monoclinic P3Tc2 in C2/m, monoclinic was studied in HSE06+SOC, where its undoped carriers of each sign (300 K) equals 5.6e+21 per cm³, its undoped carriers of each sign (600 K) equals 5.6e+21 per cm³ and its undoped carriers of each sign (900 K) equals 5.6e+21 per cm³.
Within r2SCAN+SOC, SrZnAsF in P4/nmm (remark: The undoped crystal's own electrons and holes change the coefficient by 10 μV/K or more up to 10¹⁸ per cm³ at 900 K, and the second set's often at heavier doping and lower temperature too. Those values hang on the gap, and on giving electrons and holes the same relaxation time. r2SCAN usually makes a gap too narrow. HSE06 gives these bands a gap of 1.42 eV) is found to have a undoped carriers of each sign (600 K) of 3.4e+15 per cm³ and a undoped carriers of each sign (900 K) of 1.6e+17 per cm³.
Within HSE06+SOC, C2GaTi3 MAX phase is found to have a undoped carriers of each sign (300 K) of 8e+21 per cm³, a undoped carriers of each sign (600 K) of 8e+21 per cm³ and a undoped carriers of each sign (900 K) of 8.1e+21 per cm³.
Zn2SnSiAs4 in I-42m was studied in HSE06+SOC, where its undoped carriers of each sign (600 K) equals 2.1e+16 per cm³ and its undoped carriers of each sign (900 K) equals 4.5e+17 per cm³.
tetragonal ordered Mg0.25Cd0.75Te in I-42m, tetragonal was studied in r2SCAN+SOC, where its undoped carriers of each sign (900 K) equals 3.1e+15 per cm³.
orthorhombic BaCaGe in Pnma, orthorhombic was studied in HSE06+SOC, where its undoped carriers of each sign (600 K) equals 1.1e+17 per cm³ and its undoped carriers of each sign (900 K) equals 2e+18 per cm³.
Within HSE06+SOC, Pb2AuI7 in P-1 is found to have a undoped carriers of each sign (600 K) of 1.5e+15 per cm³ and a undoped carriers of each sign (900 K) of 1.7e+17 per cm³.
Within HSE06+SOC, BaPdTe in I41md is found to have a undoped carriers of each sign (600 K) of 7.2e+15 per cm³ and a undoped carriers of each sign (900 K) of 4.5e+17 per cm³.
Within r2SCAN+SOC, hexagonal BeNaSb in P6_3/mmc, hexagonal (remark: The undoped crystal's own electrons and holes change the coefficient by 10 μV/K or more up to 10¹⁸ per cm³ at 900 K, and the second set's often at heavier doping and lower temperature too. Those values hang on the gap, and on giving electrons and holes the same relaxation time. r2SCAN usually makes a gap too narrow. HSE06 gives these bands a gap of 1.28 eV) is found to have a undoped carriers of each sign (600 K) of 4.6e+15 per cm³ and a undoped carriers of each sign (900 K) of 2.5e+17 per cm³.
Within HSE06+SOC, tetragonal Cu2MgSnTe4 in I-42m, tetragonal is found to have a undoped carriers of each sign (600 K) of 2.6e+16 per cm³ and a undoped carriers of each sign (900 K) of 6.2e+17 per cm³.
Within HSE06+SOC, BiAsS3 in Pnma is found to have a undoped carriers of each sign (900 K) of 7.3e+16 per cm³.
monoclinic AlS4Ta in P2/m, monoclinic was studied in r2SCAN+SOC (remark: The undoped crystal's own electrons and holes change the coefficient by 10 μV/K or more up to 10¹⁸ per cm³ at 300 K, up to 10²⁰ at 600 K and up to 10²⁰ at 900 K, and the second set's often at heavier doping and lower temperature too. Those values, of which some even have their sign reversed, hang on the gap, and on giving electrons and holes the same relaxation time. r2SCAN usually makes a gap too narrow. HSE06 gives these bands a gap of 0.55 eV), where its undoped carriers of each sign (300 K) equals 4.5e+17 per cm³, its undoped carriers of each sign (600 K) equals 1.1e+19 per cm³ and its undoped carriers of each sign (900 K) equals 4.5e+19 per cm³.
HgZnSe2 in Pna21 was studied in r2SCAN+SOC (remark: The undoped crystal's own electrons and holes change the coefficient by 10 μV/K or more up to 10¹⁸ per cm³ at 600 K and up to 10¹⁹ at 900 K, and the second set's often at heavier doping and lower temperature too. Those values, of which some even have their sign reversed, hang on the gap, and on giving electrons and holes the same relaxation time. r2SCAN usually makes a gap too narrow. HSE06 gives these bands a gap of 0.96 eV), where its undoped carriers of each sign (300 K) equals 3.4e+14 per cm³, its undoped carriers of each sign (600 K) equals 1e+17 per cm³ and its undoped carriers of each sign (900 K) equals 9.1e+17 per cm³.
Within r2SCAN+SOC, orthorhombic BaCa2O5Pd in Immm, orthorhombic (remark: The undoped crystal's own electrons and holes change the coefficient by 10 μV/K or more up to 10²⁰ per cm³ at 300 K, up to 10²¹ at 600 K and up to 10²¹ at 900 K, and the second set's often at heavier doping and lower temperature too. Those values, of which some even have their sign reversed, hang on the overlap, and on giving electrons and holes the same relaxation time. r2SCAN can close a real gap. HSE06 gives these bands a gap of 1.29 eV) is found to have a undoped carriers of each sign (300 K) of 5e+19 per cm³, a undoped carriers of each sign (600 K) of 1.5e+20 per cm³ and a undoped carriers of each sign (900 K) of 3e+20 per cm³.
MgHfNi2Bi2 in I-42d was studied in r2SCAN+SOC (remark: The undoped crystal's own electrons and holes change the coefficient by 10 μV/K or more up to 10¹⁸ per cm³ at 300 K, up to 10¹⁹ at 600 K and up to 10²⁰ at 900 K, and the second set's often at heavier doping and lower temperature too. Those values hang on the gap, and on giving electrons and holes the same relaxation time. HSE06 gives these bands a gap of 0.26 eV), where its undoped carriers of each sign (300 K) equals 3.8e+17 per cm³, its undoped carriers of each sign (600 K) equals 9.2e+18 per cm³ and its undoped carriers of each sign (900 K) equals 3.9e+19 per cm³.
Within hybrid DFT (HSE06), monoclinic terbium disulfide (TbS2) in P2_1/c, monoclinic is found to have a undoped carriers of each sign (600 K) of 2e+15 per cm³ and a undoped carriers of each sign (900 K) of 1e+17 per cm³.